| Compound | Case | Theory | Result |
|---|---|---|---|
| the transition state of the gas-phase protolysis RuF5 + (CH3)2NNH2 → Ru(CH3N(CH3)NH)F4 + HF | doublet path | ωB97X-D3(BJ) | Ru-F distance (breaking bond) 2.06 Å; Ru-F Mayer bond order (breaking bond) 0.49; H-N distance (breaking bond) 1.17 Å; H-N Mayer bond order (breaking bond) 0.59; Ru-N distance (forming bond) 2.01 Å; Ru-N Mayer bond order (forming bond) 1.26 |
| encounter complex of RuF5 and HN(CH3)2 in the gas-phase protolysis yielding Ru(N(CH3)2)F4 and HF | quartet state | ωB97X-D3(BJ) | Ru-F distance (bond that the reaction breaks) 1.85 Å; Ru-F Mayer bond order (bond that the reaction breaks) 0.84; H-N distance (bond that the reaction breaks) 1.02 Å; H-N Mayer bond order (bond that the reaction breaks) 0.93; Ru-N distance (bond that the reaction forms) 2.12 Å; Ru-N Mayer bond order (bond that the reaction forms) 0.58 |